DFT (r2SCAN) predicts that an O atom (bonded to 2 In and 1 Ga; 2.51 Å from the defect) at an O vacancy holding two H (charge +2; as one H on metal and a hydroxyl; the missing O was bonded to 1 In and 2 Ga; nearest metals Ga at 1.9 Å, In at 2.2 Å, Ga at 2.5 Å, Ga at 2.8 Å and Ga at 3.6 Å) in amorphous ternary oxide containing indium and gallium in a mole ratio of 1 to 2 (remark: such values missed their lab check; a learned potential made the glass) has a quadrupole coupling C_Q of ¹⁷O of -3.72 MHz and a field-gradient asymmetry η of 0.53. DFT (r2SCAN) predicts that an O atom (bonded to 1 Ga and 3 Zn; 2.90 Å from the defect) at interstitial H (charge -1; as a hydroxyl; nearest metals Zn at 2.4 Å, Zn at 2.4 Å, Ga at 2.5 Å, Zn at 2.9 Å and Zn at 3.1 Å) in amorphous ternary oxide containing gallium and zinc in a mole ratio of 1 to 2 (remark: such values missed their lab check; a learned potential made the glass; metals trap two of the electrons, and in HSE06 such forms are almost never as stable as charge +1; includes a lasting rearrangement of the glass; the sign means little, as η is near 1) has a quadrupole coupling C_Q of ¹⁷O of -3.09 MHz and a field-gradient asymmetry η of 0.90. LAK on r²SCAN geometries gives an O atom (neighbours Ga at 1.86 Å (which has 4 O), Ga at 1.89 Å (3 O), Ga at 2.15 Å (5 O); 3.18 Å from the defect) at an O vacancy holding one H (charge -1; as H on metal; the missing O was bonded to 3 Ga and 1 Zn; nearest metals Ga at 1.6 Å, Ga at 1.7 Å, Ga at 2.3 Å, Zn at 2.6 Å and Ga at 3.4 Å) in amorphous ternary oxide containing gallium and zinc in a mole ratio of 5 to 1 (remark: such values missed their lab check; a learned potential made the glass; metals trap two of the electrons) a quadrupole coupling C_Q of ¹⁷O of 3.88 MHz and a field-gradient asymmetry η of 0.88. LAK on r²SCAN geometries gives an O atom (of a hydroxyl; neighbours Ga at 1.84 Å (which has 4 O), Ga at 1.92 Å (5 O); H at 0.993 Å; 0.99 Å from the defect) at interstitial H (charge +1; as a hydroxyl; nearest metals Ga at 2.3 Å, Ga at 2.4 Å, Ga at 2.6 Å, Ga at 3.3 Å and Ga at 3.3 Å) in amorphous ternary oxide containing gallium and zinc in a mole ratio of 2 to 1 (remark: such values missed their lab check; a learned potential made the glass) a quadrupole coupling C_Q of ¹⁷O of 7.48 MHz and a field-gradient asymmetry η of 0.51.